HSE run on As2BaS4 (#1) finished: theoretical Eg^dir = 2.06 eV, theoretical E_gap with SO coupling = 1.48 eV
HSE06, on the structure from r2SCAN, of the electrons alone, at long wavelengths run on gadolinium tungsten oxide Gd6WO12 (#148) finished: n_max − n_min = 0.052, refr. index = 2.034
r²SCAN run on scandium hafnium nitride Sc2HfN3 (#71) finished: mass density = 7.54 g/cm³, energy relative to competing phases = -3 meV/atom, atomization energy per atom = 6.98 eV atom⁻¹, Fermi-level density of states = 0.18 per eV per atom
r2SCAN, from the Fermi surface run on barium copper phosphide BaCu6P2 (#123) finished: average plasma frequency = 4.46 eV
r2SCAN, from the optical spectrum run on Hf3AlC4 (Pm-3m) finished: conduction-electron plasma energy = 4.63 eV
r²SCAN run on K3MnO3 (P21/c) finished: enthalpy of formation = -1.72 eV atom⁻¹
r²SCAN run on scandium zirconium germanide ScZrGe4 (#59) finished: bulk modulus B = 100 GPa
r²SCAN run on barium neodymium oxide BaNd2O4 (#62) (remark: without LO-TO splitting) finished: highest Γ-point phonon frequency = 563 cm⁻¹